Computed values

* ordered Hf$_{1.5}$Zr$_{0.5}$C in R$\bar{3}$m, vanadium-for-hafnium substitution, 1/12 substitution: PET-OMat-S (machine-learned potential) substitution energy E$_{sub}$ 0.88 eV
* Al$_{4}$AuPdBa$_{2}$ in Amm2, neutral vacancy on the barium sublattice (19-fold site), calculated in a cell of 32 atoms: PBEsol density of states N(E) averaged over approximately E$_{F}$ ± 0.4 eV 0.512 states/eV per atom
* ordered InGaSn$_{0.5}$Ge$_{0.5}$Te$_{3}$ in Amm2: PBEsol formation energy -0.20 eV/atom
* La3Rh2PtSn3 in P31m, neutral Sn-on-Rh antisite, 27-atom cell, from the pure elements: BEEF-vdW (remark: doubtful: it includes the strain energy of another functional's geometry) defect formation enthalpy ΔH$_{f}$ 1.36 eV
* Hf$_{4}$CaS$_{8}$ in R$\bar{3}$m, zirconium-for-hafnium substitution (site 1 of 2), 1/8 substitution: OFR2 density of states N(E) averaged over approximately E$_{F}$ ± 0.4 eV 0.330 states/eV per atom
* Sc2In3AlN6 in Pmm2, O substituting for N (site 4 of 6), 1 in 12: HSE06 substitution energy E$_{sub}$ -1.64 eV
* Y2S3 in Pnma, (010) surface, 7.7 Å film: HSE06 ionization energy 6.50 eV
* NaSi3Ge3 in Cmc21: HSE06 density of states N(E) averaged over approximately E$_{F}$ ± 0.4 eV 0.207 states/eV per atom